| Crystal | System | Method | Remark | Result |
|---|---|---|---|---|
| chlorinated monoclinic HfO2(-111), with 2.3 terminal Cl and 6.9 bridging Cl per nm² | one impact of a neutral 25 eV Ar atom, incident along the normal, aimed at a point 0.1 Å from the highest atom, which is Cl, on a line that passes 0.07 Å from Cl 2.1 Å above the top and 0.70 Å from Hf 0.2 Å below the top, slab at 0 K | r2SCAN+rVV10 on r2SCAN geometries | not checked against measurements; one trajectory, not a mean | residual energy change ΔE (relaxed slab and departed species at rest minus unperturbed slab and free projectile) 1.85 eV |
| Si(100)-(2×1) surface with all dimers doubly occupied by F (one per dimer atom) | one impact of a neutral 35 eV Ar atom, incident along the normal, on a line that passes 1.31 Å from Si 2.5 Å below the top and 0.63 Å from Si 3.9 Å below the top, slab at 0 K | r2SCAN meta-GGA | not checked against measurements; one trajectory, not a mean | lasting energy change (of the relaxed slab holding the Ar and whatever left it, at rest, over the untouched slab and the free projectile) 5.97 eV |
| clean W(100) surface | one impact of a neutral 15 eV He atom, incident along the normal, on a line that passes 1.16 Å from W at the top and 1.63 Å from W at the top, slab at 0 K | RPBE on r2SCAN geometries | not checked against measurements; one trajectory, not a mean; too near zero to tell its sign | residual energy change ΔE (relaxed slab and departed species at rest minus unperturbed slab and free projectile) 0.01 eV |